Simulation summary

HSE06 ΔSCF on r²SCAN+rVV10 geometries run on a-SiO2 functionalized with OH at 4.1 groups/nm², N atom (in a molecule with no bond to the surface; bonded to H and 2 C) of intact adsorbed imidazole, coverage 0.69 per nm² (remark: not checked against measurements; one small patch, and a learned potential made the glass; the surface is metastable, as it has a lower form) finished: core-level N 1s binding-energy shift (relative to N bonded to H and 2 C in gaseous imidazole) = -0.25 eV